DFT results

InMo₃S₃ (P6₃/m), point defect V_S⁰, 28-site supercell, all Δμ = 0 relative to the elemental phases by DFT-HSE06 (remark: doubtful: it includes the strain energy of another functional's geometry) -> ΔEf 3.33 eV
AuRh₃Y₂ (R3̄m), point defect Y_Rh⁰, 24-site supercell, all Δμ = 0 relative to the elemental phases by r2SCAN+SOC -> ΔEf 1.40 eV
PdRh₃Y₄ (P4/mmm), point defect V_Rh⁰ (site 2 of 3), 32-site supercell, all Δμ = 0 relative to the elemental phases by DFT-HSE06 (remark: doubtful: it includes the strain energy of another functional's geometry) -> ΔEf 2.15 eV
SnAlTi₂ (P4/mmm), point defect Cᵢ⁰, 32-site supercell, all Δμ = 0 relative to the elemental phases by r2SCAN-L (remark: doubtful: it includes the strain energy of another functional's geometry) -> ΔEf -0.54 eV
AgNbTaS₄, point defect Ag_Nb⁰ in a sheet, 28-site supercell, all Δμ = 0 relative to the elemental phases by PET-MAD-S 1.6 (machine-learned potential) -> ΔEf 4.48 eV
Zn₅Au₆Mg (C2/m), point defect V_Zn⁰ (site 1 of 3), 24-site supercell, all Δμ = 0 relative to the elemental phases by DFT-HSE06 (remark: doubtful: it includes the strain energy of another functional's geometry) -> ΔEf 0.73 eV
La2Ir4Sn3Ge (P-4m2), neutral Ge-on-Sn antisite (4-fold site), 30-atom cell, from the pure elements by DFT-r2SCAN -> ΔEf -0.58 eV
Ba₃Fe₃Si₂TaO₁₄ (P321), point defect Siᵢ⁰, 46-site supercell, all Δμ = 0 relative to the elemental phases by DFT-r2SCAN (remark: not the ground state) -> ΔEf -1.39 eV
FeHfScMg (P4mm), point defect Hfᵢ⁰, 32-site supercell, all Δμ = 0 relative to the elemental phases by DFT-r2SCAN (remark: doubtful: a label or description may not fit the structure that was computed) -> ΔEf 3.03 eV
TiFe4Zn (F-43m), neutral Ti-on-Fe antisite, 24-atom cell, from the pure elements by DFT-PBEsol (remark: doubtful) -> ΔEf 0.34 eV
Pt2SSe3, neutral S-on-Pt antisite (next to 1 S and 5 Se) in a sheet, 24-atom cell, from the pure elements by PET-OMat-S (machine-learned potential) -> ΔEf 2.45 eV
TaNb2AsP2 (Imm2), neutral As interstitial, 48-atom cell, from the pure elements by DFT-PBEsol -> ΔEf 4.14 eV
Ga₂AuRhSr (P4/nmm), point defect Rh_Au⁰, 30-site supercell, all Δμ = 0 relative to the elemental phases by MACE-MPA-0 (machine-learned potential) -> ΔEf -0.12 eV
HfGe (Fm3̄m), point defect V_Hf⁰, 32-atom simulation cell, Ge-rich chemical potentials by MACE-MPA-0 (machine-learned potential) -> ΔEf 2.16 eV
RhBa₄O (P2/m), point defect V_Rh⁰, 24-site supercell, all Δμ = 0 relative to the elemental phases by DFT-PBEsol -> ΔEf 0.66 eV
Ge₂Si₃C₃ (Amm2), point defect V_Si⁰ (3-fold site), 32-site supercell, all Δμ = 0 relative to the elemental phases by DFT-PBEsol (remark: doubtful) -> ΔEf -0.62 eV
HfTaW2Si2 (Fmm2), neutral Ta-on-W antisite, 36-atom cell, from the pure elements by DFT-r2SCAN -> ΔEf -0.77 eV
IrAg₂F₆ (P3̄1m), point defect Oᵢ⁰, 27-site supercell, all Δμ = 0 relative to the elemental phases by SevenNet-0 (machine-learned potential) -> ΔEf 0.47 eV
PdPt₄MgSb (P4/mmm), point defect V_Pt⁰, 28-site supercell, all Δμ = 0 relative to the elemental phases by AM05 (remark: doubtful: it includes the strain energy of another functional's geometry) -> ΔEf 1.57 eV
W₁₄TaTi (Cmmm), point defect V_W⁰ (site 3 of 6), 32-site supercell, all Δμ = 0 relative to the elemental phases by DFT-PBEsol -> ΔEf 3.81 eV
V₂Ti₅HfN₄ (Pm), point defect Vac_Ti⁰ (site 3 of 5), 36-site supercell, all Δμ = 0 relative to the elemental phases by MACE-MPA-0 (machine-learned potential) -> ΔEf 3.40 eV
AlPd₁₄Nb (P4/mmm), point defect V_Pd⁰ (site 4 of 5), 32-site supercell, all Δμ = 0 relative to the elemental phases by DFT-r2SCAN -> ΔEf 1.22 eV
GaY₈Sb₃Te₄ (R3̄m), point defect V_Te⁰ (site 2 of 2), 32-site supercell, all Δμ = 0 relative to the elemental phases by DFT-PBEsol -> ΔEf 3.86 eV
ZnSr₄ (I4/mmm), point defect Znᵢ⁰, 25-atom simulation cell, Zn-rich chemical potentials by MACE-MPA-0 (machine-learned potential) -> ΔEf 0.10 eV
BiRh₂Ba₃O₉ (P3̄m1), point defect Cᵢ⁰, 30-site supercell, all Δμ = 0 relative to the elemental phases by DFT (LDA) (remark: doubtful: it includes the strain energy of another functional's geometry) -> ΔEf -1.04 eV
AlGa₃As₂Sb₂ (C2), point defect Ga_Al⁰, 32-site supercell, all Δμ = 0 relative to the elemental phases by r2SCAN+D4+SOC (remark: doubtful: it includes the strain energy of another functional's geometry) -> ΔEf 0.18 eV
Sr2Zn5Sn3 (P4mm), neutral Sn vacancy (site 2 of 3), 30-atom cell, from the pure elements by DFT-HSE06 (remark: doubtful: it includes the strain energy of another functional's geometry) -> ΔEf 1.00 eV
GaInSb₂ (C222), point defect V_Ga⁰ (site 2 of 2), 36-site supercell, all Δμ = 0 relative to the elemental phases by MACE-MPA-0 (machine-learned potential) -> ΔEf 0.45 eV
Nb3MoCo8 (P3m1), neutral Nb vacancy (next to 12 Co, 1 Mo and 3 Nb), 36-atom cell, from the pure elements by DFT-PBEsol -> ΔEf 2.91 eV
Mo₉WGe₆ (C2), point defect Nᵢ⁰, 32-site supercell, all Δμ = 0 relative to the elemental phases by DFT-PBEsol -> ΔEf 1.22 eV
La₅PSe₄ (I4/mmm), point defect V_Se⁰ (site 1 of 2), 30-site supercell, all Δμ = 0 relative to the elemental phases by DFT (LDA) (remark: doubtful: it includes the strain energy of another functional's geometry) -> ΔEf 4.85 eV
Sc6ReO12 (R-3), neutral Sc vacancy, 38-atom cell, from the pure elements by DFT-HSE06 (remark: doubtful: two programs disagree under PBEsol) -> ΔEf 11.04 eV